interstitial C near SiO₂ on the (0001) and (000-1) faces of 4H-SiC, 6.1 Å into the 4H-SiC from interface 2, the C face, (000-1), of 4H-SiC against SiO2, bonded to 1 C + 2 Si at charge +2, bonded to 4 Si at charge -2, Fermi level at the VBM of 4H-SiC, against graphite
functional: HSE06
remark: one site in one model; not checked against measurements
formation energy (charge +1): 4.88 eV
formation energy (charge 0): 6.40 eV

Ga₂O₃ with an amorphous structure, H atom (of a hydroxyl; nearest O at 0.980 and 1.76 Å; its O has Ga at 1.89 Å (which has 5 O), Ga at 1.96 Å (5 O)) at interstitial H (charge -1; as a hydroxyl; nearest metals Ga at 2.4 Å, Ga at 2.4 Å, Ga at 2.5 Å, Ga at 2.8 Å and Ga at 3.2 Å)
functional: HSE06 on r2SCAN geometries
remark: such values missed their lab check, which had only other elements; a learned potential made the glass; metals trap two of the electrons, and in HSE06 such forms are almost never as stable as charge +1; includes a lasting rearrangement of the glass
quadrupole coupling C_Q of ²H: 0.241 MHz
field-gradient asymmetry η: 0.09

ZnTe (F-43m), slip by 1/2[1-10] on (111), in the shuffle set, with 10×10²⁰ free holes per cm³
functional: HSE06 on r2SCAN geometries
remark: not checked against measurements
unstable stacking fault energy (relaxed only along the normal): 694 mJ/m²

gas-phase ion-pair formation e⁻ + CoCp(OH2) → Co(OH2)⁺ + Cp⁻ + e⁻
functional: PBE0-D3(BJ)//ωB97X-D3(BJ)
remark: not checked against measurements
thermochemical threshold energy at 0 K: 7.78 eV

hexagonal Zr₅GaSn₃ (P6₃/mcm, no. 193), r²SCAN geometry
functional: HSE06 + Boltzmann transport with a constant mean free path
remark: the same calculation in r2SCAN missed its lab check; the mean Hall coefficient's sign depends on the scattering that is assumed; may not be converged; so anisotropic that a polycrystal's value can lie far from the mean
apparent carrier density from the size of the mean Hall coefficient at 295 K: 3.05 ×10²² cm⁻³
Hall mobility at 295 K per nm of mean free path: 0.910 cm²/(V s)

a-InGaZnO₄ model prepared by cooling at 3 K/ps, O atom (bonded to 2 Ga and 2 Zn; 3.39 Å from the defect) at interstitial H (charge -1; as a hydroxyl; nearest metals Ga at 2.4 Å, Zn at 2.5 Å, Zn at 2.6 Å, In at 2.7 Å and In at 2.8 Å)
functional: r2SCAN
remark: such values missed their lab check; a learned potential made the glass; metals trap two of the electrons, and in HSE06 such forms are almost never as stable as charge +1; includes a lasting rearrangement of the glass
quadrupole coupling C_Q of ¹⁷O: 2.57 MHz
field-gradient asymmetry η: 0.54

dimerized Ge(100)-(2×1) with one terminal Ge-H bond per dimer atom, etch step (*Ge)2(*GeH)GeF + H2O(g) → (*Ge)(*GeH)GeF(OH) + *GeH (H2O breaking the Ge-Ge back bond), cell area 1.28 nm²
functional: HSE06-D3(BJ)//r2SCAN+rVV10
remark: its k-points omit Γ, so the gap may be too wide
theoretical gap of the thin slab with its surface states (before the step): 1.75 eV
highest occupied level of the slab (before the step, relative to vacuum): -5.41 eV
lowest unoccupied level of the slab (before the step, relative to vacuum): -3.66 eV
theoretical gap of the thin slab with its surface states (at the transition state): 1.64 eV
theoretical gap of the thin slab with its surface states (with the products adsorbed): 1.78 eV

bare Pt(111), reaction MoCl5 → MoCl4* + Cl* at a full inhibitor layer of aniline (bound by aniline → aniline*; 1.8 per nm²), less one molecule per cell,, 1.67 nm² cell, gas at 10 Pa
functional: transition-state theory on optB88-vdW//r2SCAN+rVV10
remark: not checked against measurements; with estimated vibrations
Arrhenius activation energy of the reaction from the adsorbed state (400 °C): 0.18 eV
log10 of the rate constant of the reaction from the adsorbed state in s⁻¹ (400 °C): 11.9
log10 of the forward rate per site in s⁻¹, ignoring the reverse reaction (400 °C): 4.1